Computed values

When a chlorine atom occupying an oxygen lattice site in R-niobium pentoxide (site 4i at 0.15 0 0.51, in the growth that favours it most) is calculated with r²SCAN with HSE06 band edges (remark: further charges may be stable), the formation energy with Fermi level in mid gap is -0.07 eV.
We ran r²SCAN with spin–orbit coupling on Ti5MoMn4 [P4/mmm] and found that its magnetic anisotropy constant is -0.12 MJ/m³ and its magnetic anisotropy energy is -0.029 meV per magnetic atom.
When Au1 Sn2 Sr1 Zn1 [#119] is calculated with r²SCAN, the quadrupole coupling size (Au) is 134 MHz and the highest NQR line (Au) is 66.8 MHz.
We ran r²SCAN with spin–orbit coupling on Br9 Cs3 Mn2 Sr1 [#164] and found that its orbital moments (spins along c, Mn) is 0.013 μB and its orbital moments (spins along a, Mn) is 0.013 μB.
We ran r²SCAN on L12 TiIr3 [Pm-3m] and found that its field gradient Vzz (Ir) is -3.56 ×10²¹ V/m², its field gradient's asymmetry (Ir) is 0.00, its quadrupole coupling size (Ir) is 70.2 MHz and its highest NQR line (Ir) is 35.1 MHz.
We ran r²SCAN with HSE06 band edges on a barium atom occupying a potassium lattice site in K1 La1 Na1 Nb1 O5 [#129] (remark: further charges may be stable) and found that its classical barrier to nonradiative capture (hole capture at charge 0) is 2.15 eV.
When O4 Rh2 Sr1 [#80] is calculated with r²SCAN, the magnetisation is 0.25 T and the spin polarisation at Fermi level is -83 %.
We ran r²SCAN with spin–orbit coupling on B33 zirconium cobalt and found that its orbital moments (spins along b, Zr) is -0.013 μB.
We ran r²SCAN on the 197Au Mössbauer spectrum of Au1 Cu2 La1 [#63] and found that its quadrupole splitting (Au) is 2.28 mm/s, its field gradient Vzz (Au) is 21.5 ×10²¹ V/m² and its field gradient's asymmetry (Au) is 0.01.
We ran r²SCAN with spin–orbit coupling on holes in Ba3 Sc1 Te5 [#193] (remark: The undoped crystal's own electrons and holes change the coefficient by 10 μV/K or more up to 10²⁰ per cm³ at 300 K, up to 10²¹ at 600 K and up to 10²¹ at 900 K, and the second set's often at heavier doping and lower temperature too. Those values, of which some even have their sign reversed, hang on the overlap, and on giving electrons and holes the same relaxation time. r2SCAN can close a real gap. HSE06 gives these bands no gap) and found that its highest power factor over relaxation time (900 K) is 0.13 ×10¹⁰ W/(m K² s).
When the 189Os Mössbauer spectrum of Mg1 O6 Os1 Yb2 [#148] is calculated with r²SCAN, the quadrupole coupling (Os) is -4.82 mm/s, the field gradient Vzz (Os) is -6.77 ×10²¹ V/m² and the field gradient's asymmetry (Os) is 0.03.
We ran r²SCAN on Hf3 Pt1 Ru2 [#123] and found that its field gradient Vzz (Pt) is -2.97 ×10²¹ V/m² and its field gradient's asymmetry (Pt) is 0.00.
When Bi1 Cd1 Cs1 Te3 [#63] is calculated with r²SCAN+rVV10 shifted to the HSE06 gap, the direct absorption at 589 nm is 26 per μm.
We ran r²SCAN with spin–orbit coupling on electrons in Lu3BC3 [Cmcm] (remark: The undoped crystal's own electrons and holes change the coefficient by 10 μV/K or more up to 10²¹ per cm³ at 300 K, up to 10²¹ at 600 K and up to 10²¹ at 900 K, and the second set's often at heavier doping and lower temperature too. Those values hang on the overlap, and on giving electrons and holes the same relaxation time. r2SCAN can close a real gap) and found that its Seebeck coefficient at 900 K (doping 1e+20 per cm³) is -7 μV/K and its Seebeck coefficient at 900 K (doping 1e+21 per cm³) is -14 μV/K.
We ran r²SCAN on amorphous arsenic-tellurium-selenium (13 at.% As, 66 at.% Te and 21 at.% Se) and found that its static dielectric constant is 21.323.
We ran r²SCAN+rVV10 on Ag2 Cd1 Se3 Si1 Te1 [#8] and found that its rms displacement along one axis at 0 K (Ag) is 0.059 Å, its rms displacement along one axis at 0 K (Cd) is 0.051 Å, its rms displacement along one axis at 0 K (Si) is 0.051 Å, its rms displacement along one axis at 0 K (Te) is 0.045 Å and its rms displacement along one axis at 0 K (Se) is 0.048 Å.